DFT results

Compound & Symmetry & Functional & Remark & Result \\
\hline
BaReF6 & R-3m & DFT (r2SCAN) & the magnetic order is undecided & maximum local magnetic moment 1.47 μ_B; magnetisation μ$_{0M}$ 0.29 T; ferromagnetic stabilization energy relative to the lowest competing magnetic order 0.0 meV per magnetic atom \\
Cu2IrO5 & C2/c & DFT (r2SCAN) & - & maximum local magnetic moment 0.67 μ_B; magnetisation μ$_{0M}$ 0.00 T; absolute value of the spin polarization at E$_{F}$ 0.00 %; ferromagnetic stabilization energy relative to the lowest competing magnetic order -36 meV per magnetic atom \\